Calculated properties

1. the reaction HF* + O* → OH* + F* on Rh(100): r2SCAN+rVV10//rev-vdW-DF2 (remark: not checked against measurements) surface reaction energy ΔE, each adsorbate in its own cell -0.64 eV
2. bare rutile SnO2(110) slab, etch step CH2F2(g) → CH2F (on 1 O and 1 Sn) + F (on 1 Sn) (CH2F2 breaking its C-F bond), simulation cell of 1.29 nm²: rev-vdW-DF2//r2SCAN+rVV10 (remark: not checked against measurements; sensitive to the slab's thickness) adsorption energy ΔE_ads of the unreacted species (more negative = more strongly bound) -0.72 eV, ΔE_rxn from isolated reactants to product -2.04 eV
3. gaseous SnMeI3, name: triiodo(methyl)tin: binary-encounter-Bethe (BEB) theory on Hartree-Fock orbitals with an ωB97M-V threshold (remark: this method missed its lab check) total electron-impact ionization cross section at the peak 21.7 Å²
4. hydroxyl-covered wurtzite-type ZnO(0001) bearing 5.6 bridge-bonded OH groups per square nanometer, C atom (in C5H13InNO; bonded to 3 H and N; one of 2 alike) of the adsorbed product of the step O-InMe(dmp)* + H2O → O-In(OH)(dmp)* + CH4 (earlier: InMe2(dmp) binds at O-H and loses Me as CH4; dmp = 3-dimethylaminopropyl), coverage 0.92 × 10¹⁴ cm⁻²: HSE06 ΔSCF on r2SCAN+rVV10 geometries (remark: not checked against measurements; the slab has an unscreened polarization field; the product may have lower forms) core-level C 1s binding-energy shift (relative to C bonded to 3 H and N in gaseous InMe2(dmp)) -2.32 eV
5. anatase (TiO2), Ni_Ti, overall spin moment 1 μB when the defect charge is +1, 0 μB when it is 0: r²SCAN (remark: the same atoms are lower as another defect; the host itself traps this carrier about as well; this method missed its lab check) trap level Et − Ev (0/1+) 0.14 eV, trap depth Ec − Et (0/1+) 2.39 eV
6. non-crystalline CaMgSi2O6, reaction Mg-O + NH3 → Mg-NH2 + H-O of one molecule with one Mg-O bond, a single representative Mg–O bond, 1.96 Å, whose attacked Mg has 4 O nearest neighbours and whose leaving O has 1 Si, 1 Mg and 1 Ca at angles of 104° and 127° to it: r2SCAN on r2SCAN+rVV10 geometries (remark: the same calculation in r2SCAN+rVV10 missed its lab check on reaction energies; a learned potential made the glass; other bonds change too; the search is unsure in glasses with a metal; the attacked bond doesn't fully break) energy of reaction from the separated gas molecule and glass, negative when energetically favored 1.71 eV
7. a-InGaO (In:Ga = 1:5), Ga atom (bonded to 5 O; 3.10 Å from the defect) at interstitial H (charge -1; as H on metal; nearest metals Ga at 1.5 Å, Ga at 2.7 Å, Ga at 2.8 Å, Ga at 2.9 Å and Ga at 3.1 Å): LAK on r2SCAN geometries (remark: such values missed their lab check; a learned potential made the glass; usually not the lowest form at this charge; the sign means little, as η is near 1) C_Q (e²qQ/h) of ⁷¹Ga 18.4 MHz
8. osmium adatom on palladium (100): transition-state theory on RPBE with PBEsol's prefactor (remark: the same calculation in r2SCAN+rVV10 missed its lab check on barriers; the adatom is metastable, as it's lower once it enters or rearranges the surface; the program warned about an electronic state; the slab's magnetism may be an artefact; the prefactor is assumed, and may be tenfold off) rate constant kex(25 °C) per path for exchange with a surface atom 6.1e+08 s⁻¹, rate constant kex(100 °C) per path for exchange with a surface atom 3.3e+09 s⁻¹, rate constant kex(250 °C) per path for exchange with a surface atom 2.3e+10 s⁻¹, rate constant kex(400 °C) per path for exchange with a surface atom 6.7e+10 s⁻¹
9. Cl-covered Ge(001)-2×1, reaction GeH4(g) + Cl* → GeH3* + HCl(g) (exchange with a surface group; the two bonds swap partners) at a surface Ge atom, 2.56 nm² cell: r2SCAN+rVV10 ΔZPE‡ (transition state minus adsorbed state) -0.06 eV, zero-point energy correction to the transition-state energy relative to the separated reactants -0.03 eV, zero-point vibrational energy (ZPVE) correction to the adsorption energy of the reactant before it reacts 0.03 eV, zero-point correction to ΔE_rxn, from the separated reactants to the separated products -0.01 eV
10. a-GaZnO (Ga:Zn = 1:1), O atom (neighbours Ga at 1.82 Å (which has 4 O), Zn at 1.89 Å (4 O), Zn at 1.96 Å (4 O)), quenched structure 4, no defects, broadening of 1 eV, energy axis shifted so the ZnO peak matches experiment: LAK with a full core hole on r2SCAN geometries (remark: such values missed their lab check; a learned potential made the glass) O K-edge absorption onset at a cross section of 0.25 Mb 532.29 eV, normalized first moment of the O K-edge XAS spectrum over 528–548 eV 538.54 eV, oxygen K-edge absorption peak energy (1st of 4 peaks) 533.9 eV, energy of the 2nd of 4 peaks in the O K-edge XANES 537.4 eV, O K-edge XANES peak position (peak 3 of 4) 541.2 eV, E_peak (O K-edge XAS, peak 4 of 4) 544.4 eV
11. monoclinic HfO2, H_i-S_O pair, charge 0, spin 1/2, on the O site with 3 Hf at a mean 2.08 Å, about C1 symmetry, nucleus: O with 3 Hf at 2.08 to 2.12 Å, 4.16 Å from the atom with the most spin: HSE (remark: this charge is never the stable one) principal component of A(¹⁷O) with the smallest absolute value -10.3 MHz, intermediate-magnitude principal value of the ¹⁷O hyperfine tensor -10.4 MHz, principal component of A(¹⁷O) with the largest absolute value -23.6 MHz, A_iso^core(¹⁷O) 3.41 MHz
12. zinc-blende GaAs, S_As-C_As pair, charge 0, Cs symmetry, local vibrational mode: the highest of 3, mainly a stretch of Ga-C: r²SCAN ¹²C→¹³C isotope shift of the harmonic frequency for the defect's C atom -21.5 cm-1
13. As substituting for Si at the Σ3 (112)[1-10] symmetric tilt grain boundary in diamond-cubic Si, most stable site, charge +1, one solute atom per 1.45 nm²: r²SCAN (remark: no finite-size charge correction) minimum As-Si distance from the solute 2.36 Å, QTAIM charge of the As solute -1.32 e, arsenic solute atomic volume from Voronoi analysis 19.9 Å³
14. bond-breaking step MoOF4* → MoOF3* + F* on aluminum-precovered molybdenum (110), 14.3 Al nm⁻², in-plane cell area 1.12 nm²: harmonic transition-state theory on RPBE//rev-vdW-DF2 (remark: may be too fast, as any rise to the separated fragments isn't counted) log10 of the reactive sticking probability at 300 °C 0.0
15. a-GaZnO (Ga:Zn = 5:1), O atom (neighbours Ga at 1.83 Å (which has 4 O), Ga at 1.87 Å (5 O), Zn at 2.07 Å (5 O)), quenched structure 2, no defects, broadening of 1 eV, energy axis shifted so the ZnO peak matches experiment: r2SCAN with a full core hole (remark: not checked against measurements; a learned potential made the glass) O K-edge absorption cross section at the 1st of 2 peaks 1.10 Mb, O K-edge XAS intensity at the top of peak 2 of 2 (as a cross section) 1.31 Mb
16. alpha-Al2O3 (space group R-3c, #167), As_Al, overall spin moment 1 μB when the defect charge is -1, 0 μB when it is -2: HISS (remark: this method missed its lab check) trap level Et − Ev (2-/1-) 7.01 eV, trap depth Ec − Et (2-/1-) 2.44 eV
17. ZrAl intermetallic (space group Cmcm, #63), anti-site disordering, chemical long-range order 0.00 on a scale from 0 for random to 1 for ordered: GGA-PBEsol (remark: the lattice partly rebuilt itself on relaxing; a cell changed shape, which a film might not allow) typical spacing from one aluminum atom to the closest other aluminum atom 2.66 Å, typical separation of Al from its nearest Zr neighbour 2.83 Å, typical spacing from one zirconium atom to the closest other zirconium atom 2.97 Å
18. the reaction CHCHC* → CHC* + CH* on Al/Cu-terminated η2-CuAl(001) (axes b < c < a): harmonic transition-state theory on optB88-vdW//rev-vdW-DF2 (remark: the same calculation in rev-vdW-DF2 missed its lab check on barriers; the surface itself rearranges; a much lower path may exist) log10 of the forward rate coefficient in s⁻¹ at 200 °C -3.2, log10 of the forward rate coefficient in s⁻¹ at 300 °C -0.4, log10 of the forward rate coefficient in s⁻¹ at 400 °C 1.6, base-10 logarithm of the per-site reverse rate constant in s⁻¹ at 300 °C and unit coverages 1.5
19. cubic BN, vanadium in an interstitial position, at the global minimum of its migration energy profile: GGA-PBEsol (remark: a rival form or path lies close; not checked against measurements) relaxation volume of the defect with charge +2, electron chemical potential at the VBM 18.7 Å³, relaxation volume for q = +2, EF at the CBM 19.5 Å³
20. reaction Ir(C2H4)2(Cp)* → Ir(C2H4)(Cp)* + C2H4* on Ir(211) precovered with 1.6 (Cp) per nm², in-plane cell area 1.82 nm²: r2SCAN+rVV10//rev-vdW-DF2 (remark: the same calculation in rev-vdW-DF2 missed its lab check on clean surfaces' barriers; the clean surface was searched harder than the layer; the clean surface's value is doubtful) ΔΔE_TS (covered − clean, each vs. gas phase) 2.18 eV
21. W on Si's site near the interface of SiO2 on Si(001) (model 3), 1.4 Å into the amorphous SiO2 from interface 2, at a site bonded to 4 O, Fermi level at the VBM of Si, against bcc W and Si: r²SCAN (remark: one site in one model; not checked against measurements) formation energy, charge state +1 4.88 eV, formation energy, charge state 0 4.83 eV
22. the gas-phase abstraction Ir(acac)3 + CH3 → Ir(CH3C(O)CHC(CH2)O)(acac)2 + CH4, acac: acetylacetonate: PBE0-D3(BJ)//ωB97X-D3(BJ) (remark: the same calculation in ωB97M-V missed its lab check on transition metals' reaction enthalpies) 298 K reaction enthalpy -48.8 kJ/mol
23. bare Cu(111), surface Cu atom (bonded to 9 Cu, and to O of the adsorbate; 0.1 Å above the adsorbate-free surface's top heavy atom; one of 3 alike) beside intact adsorbed Ge(OMe)4, coverage 1.14 per nm²: r2SCAN on r2SCAN+rVV10 geometries (remark: at best metastable, as a reacted form is lower) net Bader charge of the copper atom in the ground state 0.22 e, final-state Bader charge of Cu, including the core-hole charge 0.71 e, initial-state Cu 2p3/2 CLS range over like atoms (max − min) 0.07 eV
24. chlorine interstitial defect in amorphous In-Ga-Zn oxide of metal composition In:Ga:Zn = 3:2:1, site average, EF at the conduction-band edge, referenced to ½Cl2: HSE (remark: a learned potential made the glass; not checked against measurements) formation energy of the defect in the -1 charge state -0.54 eV